Simulation summary

Q: What does DFT (PBEsol) give for the band of the antisymmetric C-H stretch of CH3 bonded to N (the higher in wavenumber of 2 such; 6 modes per cell) at the reacting site after the step La-O-H* + Hf(NMe2)4 → La-O-Hf(NMe2)3* + HNMe2 (earlier: LaCp3 binds at O-H and loses Cp as CpH, then H2O replaces the grafted group's Cp with OH, releasing CpH (twice)) on SiO2(101) (α-cristobalite, 4.9 single silanols/nm²) (1.6 nm² cell) (remark: not checked against measurements; another conformer than in r2SCAN+rVV10; other bonds also changed, which the equation doesn't show; the product may have lower forms)?
A: The infrared intensity I⊥ (per cell, field perpendicular to the surface plane) is 15 km/mol.